{"formula": "W_Ga+F near the a-SiO₂/a-InGaZnO₄ interface (model 2)", "case": "2.5 Å from interface 1 on the amorphous InGaZnO₄ side", "xc": "HSE06", "remark": "one site in one model; includes a wider rearrangement of the stack; a lower state of another sort isn't counted; not checked against measurements", "energy required to remove the F atom to a free atom, with the Fermi level at the VBM of amorphous InGaZnO₄ [eV]": 1.77, "F binding energy with E_F at midgap of a-InGaZnO₄ (free-atom reference, positive = bound) [eV]": 3.08, "binding energy E_b referenced to an isolated F atom, positive for a bound state, for the Fermi level at the conduction band minimum of amorphous InGaZnO₄ [eV]": 4.42}
{"formula": "an S vacancy with added F near the interface of amorphous HfO2 on monolayer MoS2", "case": "1.5 Å into the monolayer MoS2 from interface 1", "xc": "r²SCAN+rVV10", "remark": "one site in one model; a nearby site is lower; a lower state of another sort isn't counted; a broken-symmetry spin state; not checked against measurements", "F binding energy at fixed charge state q = -1 (free-atom reference, positive = bound) [eV]": 4.07, "E_b relative to an isolated F atom (positive if bound), E_F at the conduction-band minimum of monolayer MoS₂ [eV]": 4.10}
{"formula": "near-interfacial V_O defect with one F atom added, a-La₂O₃ on a-SiO₂", "case": "2.4 Å from interface 1 on the amorphous La₂O₃ side", "xc": "HSE06", "remark": "one site in one model; not checked against measurements", "F binding energy at fixed charge state q = +1 (free-atom reference, positive = bound) [eV]": 6.89, "F binding energy at fixed charge state q = 0 (free-atom reference, positive = bound) [eV]": 6.64}
{"formula": "As vacancy–F complex in the interface region of Al₂O₃ on the Ga-terminated (001) surface of GaAs", "case": "distance into GaAs from interface 1: 1.7 Å (upper cation-terminated (001) face of GaAs, Al₂O₃ overlayer)", "xc": "HISS", "remark": "one site in one model; includes a wider rearrangement of the stack; its depth differs with its charge; not checked against measurements", "F binding energy at fixed charge state q = -1 (free-atom reference, positive = bound) [eV]": 4.69}